Calculated properties

r2SCAN run on InAsS [P21/m], +0.8% strain applied along the [100] axis (remark: without LO-TO splitting) finished: ω_max(Γ) = 295 1/cm
r2SCAN run on ScSe [P63/mmc] finished: C13 = 71.48 GPa, C33 = 158.7 GPa, C44 = 75.11 GPa, VRH Poisson's ratio = 0.248, longitudinal sound velocity vl (polycrystalline) = 5.629 km s⁻¹, S-wave velocity of the polycrystalline material = 3.260 km s⁻¹
PBEsol run on Na2InScSeS3 [Pm] (remark: without LO-TO splitting) finished: ω_max(Γ) = 305 1/cm
HSE06 run on KRbAuBr3Cl [Pm] finished: E_form = -1.22 eV/atom
r2SCAN+D3(BJ) run on RbAlC2O6 [R-3] (remark: without LO-TO splitting) finished: ω_max(Γ) = 1456 1/cm
HSE06 run on CaCu2SiP [I4mm] finished: bulk modulus K = 93 GPa
HSE06 run on B5P3AsSb [R3m], +1.8% shear strain between [1-100] and [0001] finished: calculated band gap = 0.68 eV
LDA run on InAlP2 [P-4m2], +1.5% biaxial strain in the (100) plane finished: energy relative to the unstrained structure = 4.859 meV atom⁻¹, ⟨σ∥⟩ (tension positive) = 2.298 GPa